an isolated neutral Zr–Zr atom pair (lowest state found, referenced to the free atoms) was studied in scalar-relativistic CCSD(T) (remark: not checked against measurements), where its potential energy of interaction with the atoms 1 Å apart equals 198.6 eV, its potential energy of interaction with the atoms 1.1 Å apart equals 125.7 eV, its potential energy of interaction with the atoms 1.2 Å apart equals 79.92 eV, its potential energy of interaction with the atoms 1.3 Å apart equals 50.23 eV, its potential energy of interaction with the atoms 1.4 Å apart equals 30.69 eV and its potential energy of interaction with the atoms 1.5 Å apart equals 17.93 eV. A vacant Ga site in beta-gallium(III) oxide (charge +1, spin 1, on the Ga site with 4 O at a mean 1.84 Å, about C1 symmetry, nucleus: Ga with 6 O at 1.91 to 2.17 Å, 4.48 Å from the atom with the most spin) was studied in PBEsol on HSE06 geometries (remark: a lower, rearranged state exists; the state is in doubt), where its e²qQ/h for ⁶⁹Ga equals 22.7 MHz and its spin density integrated over the atom's Voronoi cell equals 0.000 electrons. Within rev-vdW-DF2, an ordered monolayer of the amine C6H7N (R-NH2 → RNH2*, R = phenyl) on bare Cu(111) (3.64 molecules per nm², 1 per cell) (remark: this kind of calculation missed its lab check; such tilts were far too large) is found to have an off-normal tilt of the molecular chains of 43 degrees. the gas-phase dissociation BCl(AsH3) → BCl + AsH3 was studied in r²SCAN-D4//ωB97X-D3(BJ) (remark: not checked against measurements; the neutral has a lower form), where its bond dissociation energy D_0 equals 0.08 eV.